PBEsol+DMFT gives Cr4CoRh (space group Pmma) ((2+2) SL) a largest long-lived d-shell local moment in the paramagnetic state of 0.462 μB, a maximum short-time (τ = 0) d-shell moment of 1.938 μB and a QP mass enhancement of 1.432.
PBEsol+DMFT gives Pt2NiGa (space group I4/mmm) a largest long-lived d-shell local moment in the paramagnetic state of 0.425 μB, a maximum short-time (τ = 0) d-shell moment of 1.030 μB and a QP mass enhancement of 2.049.
PBEsol+DMFT gives CoPdMnNi (space group R-3m) ((2+2) SL) a largest long-lived d-shell local moment in the paramagnetic state of 3.052 μB and a maximum short-time (τ = 0) d-shell moment of 3.349 μB.
PBEsol+DMFT predicts that Fe3Co4Cu (space group P4/mmm) has a largest long-lived d-shell local moment in the paramagnetic state of 2.425 μB and a maximum short-time (τ = 0) d-shell moment of 2.679 μB.
PBEsol+DMFT gives Co4NiAg (space group Amm2) a largest long-lived d-shell local moment in the paramagnetic state of 1.421 μB, a maximum short-time (τ = 0) d-shell moment of 1.790 μB and a QP mass enhancement of 3.384.
PBEsol+DMFT gives Fe2PtPdSiGe (space group P4mm) ((1+1) SL) a largest long-lived d-shell local moment in the paramagnetic state of 1.506 μB, a maximum short-time (τ = 0) d-shell moment of 2.136 μB and a QP mass enhancement of 3.354.
PBEsol+DMFT gives Mn3Fe3Ge2 (space group Pmmn) (2 + 2 superlattice) a largest long-lived d-shell local moment in the paramagnetic state of 2.522 μB and a maximum short-time (τ = 0) d-shell moment of 2.906 μB.
PBEsol+DMFT gives MnCoZn2 (space group P4/mmm) a largest long-lived d-shell local moment in the paramagnetic state of 3.122 μB and a maximum short-time (τ = 0) d-shell moment of 3.324 μB.
PBEsol+DMFT gives NiC (space group Cmcm) a largest long-lived d-shell local moment in the paramagnetic state of 0.087 μB, a maximum short-time (τ = 0) d-shell moment of 1.037 μB and a QP mass enhancement of 1.396.
PBEsol+DMFT predicts that MoAs (space group I41md) has a largest long-lived d-shell local moment in the paramagnetic state of 0.119 μB, a maximum short-time (τ = 0) d-shell moment of 1.756 μB and a QP mass enhancement of 1.142.
PBEsol+DMFT predicts that NbS2 (space group R-3m) has a largest long-lived d-shell local moment in the paramagnetic state of 0.133 μB, a maximum short-time (τ = 0) d-shell moment of 1.674 μB and a QP mass enhancement of 1.108.
PBEsol+DMFT gives Cr2CN (space group P-6m2) ((1+1) SL) a largest long-lived d-shell local moment in the paramagnetic state of 0.215 μB, a maximum short-time (τ = 0) d-shell moment of 1.886 μB and a QP mass enhancement of 1.350.